DFT-PBEsol predicts that Pd3Nb2Se8 [#55] (-1.2% uniaxial strain parallel to [100]) (remark: doubtful) has a hole mass (harmonic mean over directions) of 0.740 m_e. DFT-PBEsol predicts that PbCaTi2O6 [#123] has a lattice constant a of 3.878 Å, a lattice constant c of 7.767 Å, a density of 6.240 g/cm³, a mean distance to the nearest neighbour of 2.087 Å, a shortest distance from Ti to its first shell of neighbours of 1.902 Å and a longest distance from Ti to its first shell of neighbours of 1.982 Å.